First-principles data

Q: What does r²SCAN+rVV10 give for a substrate-free HfO<sub>2</sub> film with a thickness of 8 cation layers, cut parallel to the (010) plane of the polar Pca21 crystal (polarization along c, fluorine substituted for oxygen 2:1 on both surfaces, 2 O replaced per surface per 26 Å² cell) (remark: not checked against measurements)?
A: The effective co-ordination number of cation layer 1, counting inwards from each face and averaging the two is 6.7, the effective co-ordination number of cation layer 2, counting inwards from each face and averaging the two is 6.5, the effective co-ordination number of cation layer 3, counting inwards from each face and averaging the two is 6.7 and the effective co-ordination number of cation layer 4, counting inwards from each face and averaging the two is 6.8.

Task: estimate the r²SCAN+rVV10 result for a substrate-free ZrO<sub>2</sub> film 8 cation layers thick, cut parallel to the (110) plane of the monoclinic P21/c crystal (3 HF adsorbed on each surface per 39 Å² cell) (remark: not checked against measurements).
Answer: effective co-ordination number of cation layer 1, counting inwards from each face and averaging the two 6.4, effective co-ordination number of cation layer 2, counting inwards from each face and averaging the two 6.7, effective co-ordination number of cation layer 3, counting inwards from each face and averaging the two 6.7 and effective co-ordination number of cation layer 4, counting inwards from each face and averaging the two 6.7

Q: What does r²SCAN+rVV10 give for a substrate-free Hf<sub>0.5</sub>Zr<sub>0.5</sub>O<sub>2</sub> film with a thickness of 8 cation layers, cut parallel to the (011) plane of the polar Pca21 crystal (P ∥ c, alternating Hf/Zr planes, 1 HCl(ads)/37 Å² on each face) (remark: not checked against measurements; it may have no barrier to the lower form; only metastable)?
A: The cation layer 1 effective coordination number (layers numbered from the +P face) is 5.7, the cation layer 2 effective coordination number (layers numbered from the +P face) is 6.8, the cation layer 3 effective coordination number (layers numbered from the +P face) is 6.4, the cation layer 4 effective coordination number (layers numbered from the +P face) is 6.4, the cation layer 5 effective coordination number (layers numbered from the +P face) is 6.3 and the cation layer 6 effective coordination number (layers numbered from the +P face) is 6.6.